First-principles data

crystal; space group; case; functional; remark; result
gallium-doped ZrO2 in the polar Pca2_1 phase, Ga on 6.25% of cation sites with compensating V_O on 1.56% of O sites; -; (111) layer biaxially strained by +3%, one Zr30Ga2O63 quasirandom cell, no configurational averaging; r2SCAN+rVV10; "not checked against measurements; the polar phase is strongly distorted"; "mean static permittivity (at fixed strain) 28.3; static permittivity normal to the film (at fixed strain) 27.7; mean optical permittivity 4.93; static permittivity along the long axis a (at fixed strain) 21.4; static permittivity along b (at fixed strain) 29.8; static permittivity along the polar axis c (at fixed strain) 33.8"
zinc blende GaN with Ca on 8.33% of the cation sites and Si on 8.33% of the cation sites; -; stress-free, one quasi-random Ga40Ca4Si4N48 cell; r2SCAN+rVV10; -; "effective coordination number of Ga 3.9; mean bond length of Ga 1.947 Å; effective coordination number of Si 3.9; mean bond length of Si 1.778 Å; effective coordination number of Ca 4.0; mean bond length of Ca 2.230 Å"
gaseous (dimethylamino)silane (SiH3(NMe2)); -; "C atom (bonded to 3 H and N; one of 2 alike), molecule in isolation"; RPBE ΔSCF on r2SCAN+rVV10 geometries; -; "core-level C 1s binding energy (from the vacuum level, calibrated to one measured line) 291.48 eV; core-level C 1s binding-energy shift (relative to C bonded to 4 H in gaseous CH4) 0.64 eV"
amorphous In-Ga-Zn oxide (In:Ga:Zn = 1:2:1); -; "O atom (bonded to 2 Ga and 1 Zn; 3.56 Å from the defect) at interstitial H (charge -1; as a hydroxyl; nearest metals Ga at 2.5 Å, Ga at 2.6 Å, Ga at 2.9 Å, Ga at 3.0 Å and Zn at 3.2 Å)"; DFT-r2SCAN; "not checked against measurements; a learned potential made the glass; metals trap two of the electrons, and in HSE06 such forms are almost never as stable as charge +1; without the cell's charged background, about 0.2 eV higher per unit of positive charge; with the core hole its sign may differ"; "initial-state O 1s binding-energy shift (relative to its element's mean in the defect-free film) 0.14 eV; initial-state O 1s binding-energy shift (relative to the same atom without the defect) 0.04 eV"
ZnInGaO4; R3m, rhombohedral; Ca-on-In substitution (Ca_In); DD-RSH-CAM; "a lower state may be missing; this method missed its lab check on levels"; emission width at 300 K (electron capture at charge 0) 0.67 eV
gaseous POF; -; name: fluorooxophosphorus; ωB97M-V//ωB97X-D3(BJ); -; "change in the cation's energy on relaxing from the neutral's geometry -0.16 eV; change in the anion's energy on relaxing from the neutral's geometry -0.24 eV"
Cl_Ti defect 2.2 Å below the Ti(0001) surface; -; optimized geometry has Cl off its nominal site; r2SCAN+rVV10 on rescaled rev-vdW-DF2 geometries; "the same calculation in rev-vdW-DF2 missed its lab check on pure metals; magnetic, but relaxed without spin; a whole plane shifted sideways, so it may depend on the slab's size; metastable, as a structure with a displaced host atom lies lower; reference state: a whole plane shifted sideways, so it may depend on the slab's size"; segregation energy (from the like site 4.5 Å deep, negative if this site is favored) -0.33 eV
beta-Ga2O3 (C2/m) containing 3.2×10²¹ fluorine atoms per cubic centimeter in place of 5.56% of its oxygen atoms; -; ordered neutral dopants, 3 Ga neighbors (1 tetrahedral), undoped-host lattice (r2SCAN), site sym. m, w/o SOC; TASK on r2SCAN geometries; "the same calculation in HSE06 missed its lab check; another form is close in energy, and other methods may prefer it"; "optical effective mass along a (undoped host with as many electrons in rigid bands) 0.648 m_e; optical effective mass along b (undoped host with as many electrons in rigid bands) 0.576 m_e; optical effective mass normal to a and b (undoped host with as many electrons in rigid bands) 0.571 m_e"
amorphous Al2O3 with 7.2 OH per 100 Å² of surface; -; inhibitor layer of butanoic acid (bound by nPrCOOH + OH* → C4H7O2* + H2O), A = 1.11 nm² per cell; r2SCAN+rVV10; "this method missed its lab check on layers' densities and losses; one patch of a glass that a learned potential made; the slab has a lower form"; saturation coverage (until sites run out or further molecules gain over 1.0 eV less than the first) 4.5 molecules per nm²
amorphous oxide with a metal composition of In:Ga:Zn = 4:2:3; -; "Zn atom (bonded to 4 O; 2.82 Å from the defect) at an O vacancy holding two H (charge +2; as one H on metal and a hydroxyl; the missing O was bonded to 3 In; nearest metals In at 2.1 Å, In at 2.5 Å, Zn at 2.8 Å, In at 2.9 Å and Zn at 3.4 Å)"; LAK on r2SCAN geometries; "such values missed their lab check; a learned potential made the glass"; quadrupole coupling C_Q of ⁶⁷Zn -19.7 MHz
the reaction SiH2F* → SiH2* + F* on Si-terminated hexagonal MoSi2(10-11); -; -; harmonic transition-state theory on rev-vdW-DF2; "this method missed its lab check on barriers; the surface itself rearranges; further bonds break past the saddle"; log10 of the backward rate constant in s⁻¹ (300 °C, per site at unit coverages) 9.8
amorphous oxide with a metal composition of In:Ga:Zn = 1:3:6; -; "O atom (bonded to 1 In and 2 Zn; 3.89 Å from the defect) at an O vacancy holding one H (charge -1; as H on metal; the missing O was bonded to 1 Ga and 3 Zn; nearest metals Ga at 1.7 Å, Zn at 2.0 Å, Zn at 2.7 Å, Zn at 3.1 Å and Zn at 3.2 Å)"; LAK on r2SCAN geometries; "such values missed their lab check; a learned potential made the glass; it may ionize in a larger cell; metals trap two of the electrons, and in HSE06 such forms are almost never as stable as charge +1"; quadrupole coupling C_Q of ¹⁷O 4.26 MHz
beta-Ga2O3; C2/m, monoclinic; Ta at an interstitial site (Ta_i); DFT-r2SCAN; -; "distance from the Ta atom to its nearest neighbour, O (charge +5) 1.97 Å; distance from the Ta atom to its nearest neighbour, O (charge +3) 1.91 Å"
N_O defect in amorphous In2O3; -; EF = EC, relative to ½N2 and ½O2, O site with In neighbors at 2.09, 2.14, 2.21 and 2.27 Å in the pristine host; DD-PBE0; "a learned potential made the glass; not checked against measurements, and a related check on crystals missed; one site in one model"; "formation energy (charge +1) 5.38 eV; formation energy (charge -1) 4.21 eV"
the reaction Ti(NH)Cl* → TiNCl* + H* on N/Ti-terminated TiN(100); -; -; rev-vdW-DF2; this method puts whole depositions too far uphill; reaction energy (each species adsorbed separately) 1.01 eV
CCC on the Al-terminated (110) surface of Al3Ti; -; -; RPBE//rev-vdW-DF2; the same calculation in rev-vdW-DF2 missed its lab check; formation energy (against CH4(g) and H2(g)) 5.04 eV